With DFT (PBEsol), we obtain for Sn2Cs2Br2Cl3I in Amm2 a calculated band gap of 0.68 eV.
Calculations on SnZr2 in Cmmm with hybrid DFT (HSE06) (remark: without LO-TO splitting) yield a highest zone-center phonon of 216 cm-1.
With DFT (r2SCAN), we obtain for TiCs2F6 in P-3m1 (lattice parameters set to Cs2HfF6 values) a calculated band gap of 5.53 eV.
With DFT (PBEsol), we obtain for HgCd2SeTe2 in Cm a formation energy of -0.34 eV/atom.
With DD-RSH-CAM, we obtain for CdBa2H6 in Fm-3m a calculated smallest direct gap of 3.053 eV.
Calculations on Mn3Ge in Fm-3m with PBEsol+SOC yield a magnetic moment of 1.80 μB/atom. As measured, Mn3Ge (D0_22, I4/mmm) has a saturation moment per atom of 0.23 μB (298 K, composition Mn3.4Ge).
Calculations on Zr3ScN4 in Cmmm with hybrid DFT (HSE06) yield a density of states within about 0.2 eV of the Fermi level of 0.216 states/eV per atom.
Calculations on PbTa2 in I4/mmm (-1.2% isotropic strain within the (110) plane) with DFT (r2SCAN) yield a lowest optical phonon at the zone centre (negative if imaginary) of 119.3 cm⁻¹.
With DFT (PBEsol), we obtain for Pd2TiSb in P4/mmm a resistivity at 300 K of 27.4 μΩ cm.
With DFT (LDA), we obtain for Bi2Na in Fd-3m (remark: doubtful) a density of states within about 0.2 eV of the Fermi level of 0.630 states/eV per atom.
With SCAN+rVV10, we obtain for Si2Te in Cmcm (at 8 GPa) a volume of 22.4 Å³/atom.
With DFT (r2SCAN), we obtain for In4Pt7Pd in P-1 a formation energy of -0.50 eV/atom.